First-principles data

rVV10 run on PdTe2 (P-3m1) finished: lattice constant a = 4.142 Å, lattice constant c = 5.302 Å; vs lab value: a = 4.037, c = 5.132 Å (merenskyite)